HSE06+BSE run on SeO2 (space group Pmc21), +0.75% biaxial strain in the (100) plane finished: binding energy E_b of the lowest-energy direct exciton = 1.312 eV, energy of the first bright exciton = 4.216 eV, energy at which optical absorption first reaches 10 per micrometre = 4.045 eV, reflectance at 589 nm = 12.82 %, n(589 nm) = 2.115 [measured: unstrained SeO2 (P42/mbc): refractive index 1.76 (at 589 nm)]
r2SCAN+D3(BJ) run on MoW3S8 (space group Imm2), ε_[100] = -1.5%, uniaxial finished: a-axis lattice constant = 3.122 Å, b-axis lattice constant = 24.80 Å, lattice parameter c = 5.509 Å, volumetric mass density = 7.039 g/cc, avg. NN distance r_NN = 2.396 Å, shortest W–X distance (X in the first shell) = 2.395 Å
HSE run on Rh2GaAs (space group Pmc21) finished: volume = 15.1 Å^3/atom
OFR2 run on La2Au6Al (space group P-3m1) (remark: doubtful: it includes the strain energy of another functional's geometry) finished: heat of formation = -0.71 eV atom⁻¹
r²SCAN run on Ta3Ru (space group P4/mmm), -0.75% isotropic strain within the (001) plane finished: volume = 16.7 Å^3/atom
HSE12 run on Fe2ZnAl (space group I4/mmm), ferromagnetic configuration finished: N(E) within ~0.4 eV of E_F = 0.263 states/eV per atom, spin polarization around the Fermi energy = -16.21 %, highest spin magnetic moment among all atomic sites = 3.021 μB
GGA-PBEsol run on Fe6In2SnPb3 (space group Imm2), P = 9 GPa (remark: not the ground state; doubtful: the average over energy may be far from the value at the Fermi level itself, and can even change the other way) finished: N(E) within ~0.4 eV of E_F = 0.699 states/eV per atom
HSE run on Zr2Te (space group Cmcm), -1.5% isotropic strain within the (010) plane finished: N(E) within ~0.2 eV of E_F = 0.400 states/eV per atom, ΔE vs. the undeformed cell = 6.012 meV per atom, ⟨σ_∥⟩ (tension positive) = -3.037 GPa
r²SCAN run on K3NaNb4O12 (space group Im-3m), -3.6% isotropic strain within the (111) plane finished: a-axis lattice constant = 7.865 Å, volumetric mass density = 4.820 g/cc, avg. NN distance r_NN = 2.115 Å, shortest Nb–X distance (X in the first shell) = 1.966 Å, d_max from Nb to its first coordination shell = 1.967 Å, out-of-plane strain normal to (111) = 3.157 %
r²SCAN run on Ni2Ge3Si (space group Aem2) finished: calculated VBM–CBM gap = 0.00 eV
r²SCAN run on BaCuZn2 (space group Cmcm), uniaxial [100] strain of +1.5%, laterally clamped finished: avg. NN distance r_NN = 2.680 Å, shortest Zn–X distance (X in the first shell) = 2.519 Å, d_max from Zn to its first coordination shell = 2.756 Å
WC run on IrCoAl2 (space group P4/mmm), +1% isotropic strain within the (001) plane finished: N(E) within ~0.2 eV of E_F = 0.308 states/eV per atom, average Fermi velocity = 4.077 10⁵ m/s, spin polarization around the Fermi energy = 17.59 %, highest spin magnetic moment among all atomic sites = 0.312 μB